Q: What does PBEsol+DMFT give for Ni₂Se₃Te (C2/m)?
A: The theoretical energy band gap is 0.00 eV.

Task: estimate the LDA result for blue gold (AuIn₂) ((110)-plane biaxial strain: +3%, cell clamped out of plane).
Answer: theoretical energy band gap 0.00 eV
As measured, unstrained AuIn2 (Fm-3m) has a band gap of 0 eV (a metal, no gap).